First-principles data

We ran DFT (PBE) on the barium zirconium titanium oxide Ba₂ZrTiO₆ [P4mm] (biaxially strained by +2% in the (001) plane) and found that its strain along the (001) plane normal is -1.520 %.

When the strontium copper antimonide SrCu₂Sb₂ [P4/nmm] (biaxially strained by -1% in the (001) plane) is calculated with DFT (r2SCAN), the strain along the (001) plane normal is 1.007 %.